compound & method & shortest interfacial contact distance [Å] & interface dipole (ID) [eV] \\
\hline
Fm-3m NbN(100) on P-1 Ca2V2O7(100) & r2SCAN+rVV10 & 2.02 & -1.05 \\
P213 CoSi(100) on Fm-3m LiBr(100) & r2SCAN+rVV10 & 2.60 & 1.01 \\